DFT results

alpha-cristobalite SiO2 (101) surface carrying 4.9 × 10¹⁴ single silanols/cm², band of the O-H stretch of weakly hydrogen-bonded OH bonded to Si (the lower in wavenumber of 2 such; 2 modes per cell) at the reacting site before the step O-H* + HfCl4 → O-HfCl3* + HCl, cell area 1.6 nm² | rev-vdW-DF2 (remark: such values missed their lab check in r2SCAN+rVV10) | intensity-weighted harmonic frequency ΣI_iω_i/ΣI_i: 3539 cm⁻¹
hydroxylated α-Al2O3(0001) surface bearing 15.3 bridging OH per nm², reaction O-Si(SiCl3)Cl2* + H2O → O-Si(SiCl3)Cl(OH)* + HCl (co-reactant's ligand exchange; following O-H* + Si2Cl6 → O-Si(SiCl3)Cl2* + HCl; the grafted Si is bonded to one O and two OH of the surface; SiCl3 = trichlorosilyl), 1.37 nm² supercell | RPBE//r2SCAN+rVV10 (remark: not checked against measurements) | ΔE_ads of the pre-reaction complex (negative when bound): -0.40 eV | net energy change from isolated reactants to isolated products: -0.15 eV | E(separated products) − E(separated reactants) at the best site found: -0.26 eV | net energy change for adsorption plus surface reaction, starting from separated reactants and excluding product desorption: -0.24 eV | ΔE_des (gaseous product): 0.09 eV
cassiterite (tin(IV) oxide), Mo(Sn), charge state +2 | HSE06 (partly with r2SCAN force constants) + T-matrix (remark: not checked against measurements; the defect's scattering is probably a little low; a charged defect's resonance can depend on the cell's size; the change in the bonds probably reaches beyond the atoms calculated) | f_res,min from the phonon scattering phase shifts, sharp or broad resonance: 1.7 THz
gold (space group Fm-3m), F(i), p(HF) = p(H2) = 1 bar, assuming no compound formation | PBEsol on rescaled r2SCAN geometries (remark: not checked against measurements) | log₁₀ ceq (dissolved F atoms per host atom, T = 100 °C): -47.2 | log₁₀ ceq (dissolved F atoms per host atom, T = 400 °C): -28.0 | log₁₀ ceq (dissolved F atoms per host atom, T = 800 °C): -19.0
diffusion of the interstitial O along the coincidence interface of tetragonal WSi2(110) with N-terminated TiN(111), matched at 4:9 surface cells, rotated by 0.2°, TiN strained by 1.2% and 0.4% | r²SCAN (remark: this method missed its lab check; an idealized interface; some host atoms leave their sites in the lowest form) | migration energy barrier in the [-111] direction: 1.46 eV | activation energy for in-plane migration normal to [-111]: 1.46 eV | excess migration barrier over bulk for the easiest direction: 0.51 eV | migration barrier in the easiest direction minus the bulk's, plus the segregation energy: -3.69 eV
the reaction Ru(C6H6)(chd)(g) + AlH3(N(CH3)3)(g) → RuAl(s) + C6H6(g) + 3/4 N(CH3)3(g) + 13/4 C2H4(g) + 1/4 HCN(g), chd: 1,3-cyclohexadiene | r2SCAN+rVV10//rev-vdW-DF2 (remark: this method missed its lab check, putting depositions too far uphill) | electronic energy of reaction: -0.86 eV | reaction free energy ΔG(T = 200 °C, pi = 1 bar for each gas): -3.40 eV | reaction free energy ΔG(T = 300 °C, pi = 1 bar for each gas): -3.92 eV | reaction free energy ΔG(T = 400 °C, pi = 1 bar for each gas): -4.44 eV
beta-trisilicon tetranitride, Al(Si)-Hf(Si), charge 0, spin 1/2, about Cs symmetry, nucleus: Si with 4 N at 1.69 to 1.77 Å, 3.39 Å from the atom with the most spin, mean of 2 alike | DD-PBE0 on HSE06 geometries | N↑ − N↓ in the atom's Voronoi cell: 0.000 electrons
Zn3MgSe4 (space group P-43m), N(Se), ordered alloy, at the chemical-potential limit that minimizes the defect formation energy, μ_N = -1.03 eV and μ_Se = -1.7 eV referenced to the elements | r2SCAN with HSE06 band edges (remark: not checked against measurements) | formation energy at the VBM for charge state +2: 3.16 eV | formation energy at the VBM for charge state +1: 3.01 eV | formation energy at the VBM for charge state -1: 3.14 eV | formation energy ΔEf with the Fermi level at the center of the bandgap: 1.82 eV
amorphous In-Ga-Zn-O (In:Ga:Zn = 1:3:6), Ga atom (bonded to 4 O; 3.77 Å from the defect) at an O vacancy holding two H (charge 0; as two H on metals; the missing O was bonded to 4 Zn; nearest metals Zn at 1.8 Å, Zn at 2.1 Å, Zn at 2.4 Å, Zn at 2.8 Å and Ga at 3.4 Å) | LAK on r2SCAN geometries (remark: such values missed their lab check; a learned potential made the glass) | ⁷¹Ga C_Q: 15.8 MHz
reaction Hf(CH3)2(Cp)* → Hf(CH3)2* + (Cp)* on Si-terminated HfSi(210) (axes b < c < a) | optB88-vdW//rev-vdW-DF2 (remark: the same calculation in rev-vdW-DF2 missed its lab check; DFT didn't follow the whole path) | forward barrier Ea,fwd, referenced to the adsorbed reactant: 1.35 eV
platinum (space group Fm-3m), {100}-microfaceted close-packed step (A step) on the (111) surface, 10-fold coordinated Pt atom (neighbors within 3.32 Å) on the stepped (335) surface with 8.8 Å wide terraces and unreconstructed single-layer steps | GGA-PBEsol | atomic shift from the bulk-truncated position perpendicular to the vicinal plane (positive toward the vacuum): 0.17 angstrom | mean bond strain with respect to the bulk crystal: 0.7 % | occupied d-band center relative to the Fermi level: -2.83 eV
bare (110) surface of rutile TiO2, reaction Ti* + 2 Al(C2H5)3(g) → [2 Al in Ti's place, with 2 C2H5 adsorbed]* + Ti(C2H5)4(g) at a top Ti atom (originally bonded to 5 O), 1.15 nm² surface cell | rev-vdW-DF2//r2SCAN+rVV10 (remark: not checked against measurements; a state may be metastable; sensitive to the slab's thickness; the new atom lies far from the old one's site) | conversion energy ΔE_conv: -1.93 eV
Si3Ge (P-4m2) with Ga on 1.56% of the Ge sites (1.9×10²⁰ cm⁻³), ordered alloy, periodic array of neutral dopants, at the undoped r2SCAN lattice, no spin-orbit coupling | r²SCAN (remark: the same calculation in HSE06 missed its lab check) | optical effective mass along c of the undoped host in the rigid-band approximation at the same hole concentration: 0.312 m₀ | optical mass for E ⊥ c in the rigid-band model of the undoped crystal at matched hole density: 0.317 m₀
beta-gallium sesquioxide, vanadium substituting for gallium, charge 0, spin 1, on the Ga site with 6 O at a mean 2.00 Å, about Cs symmetry, nucleus: Ga with 4 O at 1.83 to 1.86 Å, 3.33 Å from the atom with the most spin, mean of 2 alike | r2SCAN on HSE06 geometries | ⁶⁹Ga quadrupole coupling constant: 14.5 MHz | N↑ − N↓ in the atom's Voronoi cell: 0.004 electrons
8-formula-unit perovskite BaTiO3 cell containing 1 In and 1 Nb in place of Ti atoms, lowest-energy configuration found, zero stress, space group Cm, pseudocubic axes with a ≤ b ≤ c | DFT-LDA (remark: not checked against measurements) | lattice parameter a: 3.978 angstrom | b lattice parameter: 3.978 angstrom | c-axis lattice constant: 4.022 angstrom | volume per formula unit: 63.65 Å3 | mean bridging-anion bond angle between neighbouring octahedra: 174.2 deg | maximum angular distortion of the unit cell from 90°: 0.1 deg
amorphous In-Ga-Zn-O (In:Ga:Zn = 10:1:1), In atom (neighbours O at 2.09, 2.10, 2.14, 2.17 and 2.49 Å; nearest metal Zn at 3.22 Å; 1.8 Å from the defect) at an O vacancy (charge +2; the missing O was bonded to 3 In; nearest metals In at 1.8 Å, In at 2.4 Å, In at 2.5 Å, In at 3.2 Å and In at 3.3 Å) | r²SCAN (remark: not checked against measurements; a learned potential made the glass; without the cell's charged background, about 0.2 eV higher per unit of positive charge; with the core hole its sign may differ) | initial-state ΔBE(In 1s) vs. the In mean in the defect-free film: 0.74 eV | initial-state indium 1s core-electron binding energy minus that of the same atom without the defect: 0.56 eV
fluorinated monoclinic HfO2(001), with 7.6 bridging F per nm², surface Hf atom (bonded to 4 O and 2 F, and to F of the adsorbate; 1.0 Å below the adsorbate-free surface's top heavy atom) beside intact adsorbed BF3, coverage 0.95 per nm² | r2SCAN on r2SCAN+rVV10 geometries (remark: one of several forms of this termination; the surface is metastable, as it has a lower form) | Bader atomic charge q(Hf) in the electronic ground state: 2.69 e | atoms-in-molecules (AIM) charge on Hf with the core vacancy present and its charge counted: 2.87 e
B out-diffusion at the Rh(100) surface, boron at 1.7 atoms/nm², resurfacing from the most favorable site at most 2.15 Å deep to the most favorable surface site | RPBE on rescaled rev-vdW-DF2 geometries (remark: not checked against measurements) | zero-point-exclusive overall barrier height: 0.28 eV
amorphous In-Ga-Zn-O (In:Ga:Zn = 3:2:1), O atom (bonded to 2 In and 2 Ga at 1.87 to 2.43 Å), quenched sample no. 3, free of defects | HSE06 on r2SCAN geometries (remark: such values missed their lab check; a learned potential made the glass) | ¹⁷O quadrupolar coupling constant C_Q: 2.71 MHz
interstitial H near SiO2 on the (0001) and (000-1) faces of 4H-SiC, SiO2/4H-SiC(000-1) C-face interface 2, 3.1 Å into the amorphous SiO2, neighbours 1 O at q = +1 and 1 O at q = -1 | TASK (remark: one site in one model; shallow levels aren't counted; its rebonding leaves an atom further out short of a bond; the H stays a proton, with its electrons on the stack's own atoms) | favoured charge state with the Fermi energy at the 4H-SiC VBM: 0.00 e | q at EF = E_CBM (4H-SiC): -1 e
the reaction CH2CCH* → CH2* + CHC* on Hf/N-terminated HfN(100) | harmonic transition-state theory on r2SCAN+rVV10//rev-vdW-DF2 (remark: the same calculation in rev-vdW-DF2 missed its lab check on barriers) | log10 of the forward rate constant in s⁻¹ at 200 °C: 1.1 | log10 of the forward rate constant in s⁻¹ at 300 °C: 3.1 | log10 of the forward rate constant in s⁻¹ at 400 °C: 4.5 | log10 of the reverse rate constant in s⁻¹ at 300 °C, per site at unit coverages: 7.6
molybdenum monophosphide (space group P-6m2), Os(P), Δμi ≤ 0 and vacancy E_f ≥ 0 as the only bounds on the rich limits, no limits from other compounds | optB86b-vdW on r2SCAN geometries (remark: not checked against measurements) | Os impurity formation energy in the Mo-rich limit, referenced to bulk Os: 3.58 eV | Os impurity formation energy in the P-rich limit, referenced to bulk Os: 4.96 eV
tantalum disilicide (space group P6222), iron diffusion by exchange with a vacancy, Ta sublattice, paired with V_Ta, rich limits at the elemental references or the onset of spontaneous vacancy formation, other compounds not considered | optB86b-vdW on r2SCAN geometries (remark: the same calculation in r2SCAN missed its lab check; an upper bound; a lower path may be missing; diffusion in real samples may be far faster) | Q with thermal equilibrium vacancies (Ta-rich limit): 8.09 eV | Q with thermal equilibrium vacancies (Si-rich limit): 6.73 eV
C on O's site with added H near the interface of amorphous SiO2 on amorphous InGaZnO4 (model 2), in the amorphous InGaZnO4, 6.6 Å away from interface 1 | r²SCAN (remark: one site in one model; shallow levels aren't counted; the passivant doesn't stay bonded at the defect; includes a wider rearrangement of the stack; its depth differs with its charge) | q for E_VBM ≤ EF ≤ E_CBM in a-InGaZnO4: 7 e